Calculated properties

1. HfO2 (space group Pca2_1), Mg_{Hf}-F_{O} associate, charge 0, spin 1/2, on the O site with 3 Hf at a mean 2.10 Å, about C1 symmetry, nucleus: Hf with 7 O at 2.02 to 2.24 Å, 2.24 Å from the atom with the most spin: r2SCAN on HSE06 geometries (remark: this charge is never the stable one; the electron may be partly the host's own) spin-up minus spin-down electron count in the atom's Voronoi cell -0.010 electrons
2. amorphous gallium zinc oxide with an atomic Ga:Zn ratio of 2:1, Zn atom (neighbours O at 1.96, 2.01, 2.11, 2.15 and 2.30 Å; nearest metal Ga at 2.86 Å; 4.2 Å from the defect) at an O vacancy holding one H (charge 0; as H on metal; the missing O was bonded to 2 Ga and 1 Zn; nearest metals Ga at 1.8 Å, Ga at 1.9 Å, Zn at 3.3 Å, Ga at 3.3 Å and Ga at 3.3 Å): LAK on r2SCAN geometries (remark: a learned potential made the glass; the structure isn't a minimum in HSE06; it may ionize in a larger cell; this form is never the stable one in HSE06) N_s↑ − N_s↓ in the atom's PAW sphere 0.003 electrons, p-electron spin moment of the atom within its PAW sphere 0.001 electrons, d-projected spin population within the atomic PAW sphere 0.000 electrons
3. AlN, H_{i}-B_{Al} associate, charge 0, spin 1/2, about Cs symmetry, nucleus: Al with 4 N at 1.87 to 1.90 Å, 4.78 Å from the atom with the most spin, mean of 2 alike: HSE06 (remark: this charge is never the stable one) aluminum-27 nuclear quadrupole coupling eQV_zz/h 2.12 MHz, electric field gradient asymmetry parameter 0.50, spin-up minus spin-down electron count in the atom's Voronoi cell 0.004 electrons, N_s↑ − N_s↓ in the atom's PAW sphere 0.002 electrons, atomic p spin population ρ_p (PAW sphere) 0.002 electrons
4. reaction MoCp2Cl2* + SiH3* → MoCp2Cl* + SiH3Cl* on Mo(110): harmonic transition-state theory on RPBE//rev-vdW-DF2 (remark: an adsorbate's ring lies on the surface, and has nearly left its metal; the barrier may be far too high, as the path may not begin at the reactant's lowest pose; only an estimate, as no saddle converged) log10(k_rev/s⁻¹) at 300 °C, per site at unit coverages -18.8
5. H loss from CH3CH2C* to give CH3CHC* and H* on the Si-terminated (210) facet of HfSi (axis convention b < c < a): rev-vdW-DF2 breaking C-H bond distance at the TS 1.66 angstrom, magnitude of the imaginary vibrational wavenumber at the saddle point, slab kept rigid 945 cm^-1, q_Bader(ads) at the TS -1.66 e, zero-point vibrational energy correction to the forward reaction barrier -0.15 eV
6. amorphous In-Ga-Zn oxide (In:Ga:Zn = 3:2:1), O atom (bonded to 3 In and 1 Ga; 2.88 Å from the defect) at an O vacancy holding one H (charge +1; as H on metal; the missing O was bonded to 1 In, 1 Ga and 1 Zn; nearest metals Ga at 1.8 Å, In at 2.1 Å, Zn at 2.3 Å, Ga at 3.1 Å and In at 3.7 Å): r²SCAN (remark: such values missed their lab check; a learned potential made the glass; the sign means little, as η is near 1) ¹⁷O quadrupole coupling C_Q (eQV_zz/h) 1.62 MHz, quadrupolar asymmetry parameter η_Q 0.95
7. amorphous HfOF2, reaction Hf(NH3)* + NH3(g) → Hf(NH3)2* at a top Hf atom (originally bonded to 6 F), 1.39 nm² cell: ωB97M-V//r2SCAN+rVV10 (remark: not checked against measurements; a state may be metastable; one site of one small amorphous model) ligand-uptake reaction energy -1.45 eV
8. third transition state in the aqueous cleavage of the Si-H bond of SiH(GeH3)(OH)-H (a cluster model of SiGe) by OH⁻, 3 further explicit waters, etchant at 1 mol/L, associative path; at this point: H transfer: ωB97M-V/SMD//B3LYP-D4 IAO partial charge of the central Si 1.27 e, IAO partial charge of the leaving hydrogen atom -0.43 e
9. vacuum-separated Hf0.5Zr0.5O2 (111) slab containing 6 cation layers and constructed from the monoclinic structure (space group P21/c), Hf and Zr in alternate planes, bare, doped with 1 Ti for Hf per 49 Å² cell, dopants in the second cation layer: one-shot HSE06 on r2SCAN+rVV10 orbitals and geometries (remark: not checked against measurements; the k-mesh can miss a band edge) ionisation energy at the face closer to the dopants 7.86 eV, energy from the valence band maximum to the vacuum level at the far face 7.74 eV, E_vac − E_CBM at the surface near the dopants 2.86 eV, E_vac − E_CBM at the far surface 2.75 eV, calculated bandgap (counting any surface states) 5.00 eV
10. 2H-WSe2 (P63/mmc) with P on 2.08% of the Se sites (6.7×10²⁰ cm⁻³), bulk layered crystal, periodic array of neutral dopants, at the undoped r2SCAN+rVV10 lattice, no spin-orbit coupling: HSE06 on r2SCAN+rVV10 geometries (remark: not checked against measurements) number of valence-band holes per acceptor 1, calculated host E_g without dopants 1.497 eV
11. gas-phase ligand exchange Pt(CH3)3Cp + Zn(C2H5)2 → Pt(C2H5)(CH3)2Cp + Zn(C2H5)(CH3): ωB97X-D3(BJ) singlet TS entropy with respect to the isolated reactants (step 2 of 2, 298 K, 1 bar) -223.2 J/(mol K), change in zero-point energy from the free reactants to the transition state of step 2 of 2 on the singlet surface 2.8 kJ/mol
12. O vacancy with added N near the amorphous HfO2/amorphous Al2O3 interface, 0.1 Å into the amorphous Al2O3 from interface 1: TASK (remark: one site in one model; shallow levels aren't counted; the defect moves or rebonds away from this site; includes a wider rearrangement of the stack; a more oxidized form may be more stable) most stable defect charge state with the Fermi energy at the amorphous HfO2 valence-band edge 5 e, stable charge q with the Fermi energy at the amorphous HfO2 conduction-band edge -1 e
13. α-cristobalite SiO2(101) with 4.9 single silanols per nm², N atom (in C8H19MoN2S; bonded to C and Mo; one of 2 alike) of the adsorbed product of the step O-Mo(NtBu)2(NMe2)* + H2S → O-Mo(NtBu)2(SH)* + HNMe2 (earlier: Mo(NtBu)2(NMe2)2 binds at O-H and loses NMe2 as HNMe2), coverage 0.61 per nm²: HSE06 ΔSCF on r2SCAN+rVV10 geometries (remark: its lab check passed, but had no case like this; the product may have lower forms) N 1s binding energy (referenced to the vacuum level of the adsorbate-free surface, calibrated to one measured line) 403.11 eV
14. WS2 in the monolayer limit, one impact of a neutral 15 eV Ar atom, incident along the normal, aimed at a point 0.1 Å from the highest W atom, on a line that passes 1.77 Å from S at the top and 1.80 Å from S at the top, slab at 0 K, at the moment of the greatest force on the projectile: HSE06 on r2SCAN geometries (remark: not checked against measurements; one trajectory, not a mean) potential energy relative to the slab at rest and the projectile at infinity 9.25 eV
15. the aqueous equilibrium [Ge(H2O)4]²⁺ + HPO4²⁻ ⇌ [Ge(H2PO4)(OH)(H2O)] + 2 H2O, ligand, in any protonation state: phosphate: DLPNO-CCSD(T)/CBS//B3LYP-D4 plus ωB97M-V/SMD solvation with no outer waters (remark: the same calculation in ωB97M-V/SMD missed its lab check; the method's mean absolute error on like measurements is 9.5 log units) log K for binding at 25 °C 33.0
16. HfSiO4 (space group I41/amd), Sc on Hf's site, charge +1, spin 1, about C1 symmetry, nucleus: Si with 4 O at 1.60 to 1.71 Å, 1.71 Å from the atom with the most spin: PBEsol on HSE06 geometries (remark: a lower, rearranged state exists; the isotropic part lacks core polarization) ²⁹Si a_iso 8.95 MHz, A_dip(²⁹Si) (A∥ = A_iso + 2A_dip) 0.23 MHz